compound  symmetry  case  theory  remark  result
Cr3 W1(110) slab  #225  6.2 Å thick film  PBEsol+DMFT  -  long-time d-shell moment in the paramagnet (maximum over sites) 0.689 μ_B; instantaneous d-shell moment (maximum over sites) 2.297 μ_B; QP mass enhancement 1.448
La4YSe5  I4/mmm  -  DFT-PBEsol  -  elastic stiffness coefficient c33 198.6 GPa; elastic stiffness coefficient c44 16.41 GPa; νH 0.304; polycrystalline P-wave velocity 4.397 km s⁻¹; S-wave velocity of the polycrystalline material 2.331 km s⁻¹; Debye temperature from elastic wave velocities 260.3 K
Al1 As5 Ga6 Sb2  #1  silicon substitutional on antimony (next to 3 Al and 1 Ga), 1 out of 6  DFT-PBEsol  doubtful  energy of substitution 0.52 eV
α-PbBiVO5  -  neutral vacant vanadium site, supercell of 32 atoms  DFT-HSE06  -  theoretical max. energy gap near EF 1.654 eV; theoretical energy gap between occupied and unoccupied states 1.654 eV; net spin magnetic moment per cell 1 μ_B; max. atomic spin moment ms 0.437 μ_B